Formula  Symmetry  Theory  Density-of-states mass of conduction electrons [m0]  Effective conduction band density of states (300 K) [per cm³]  Energy separation to the next conduction band of the same spin [eV]  Absolute energy difference between the majority- and minority-spin conduction band edges [eV]  Hole DOS mass mdh [m0]  VB effective density of states at 300 K [per cm³]
TaEu2LaO6  C2/m  DFT (r2SCAN)  0.47  8.1e+18  0.41  0.24  29  3.9e+21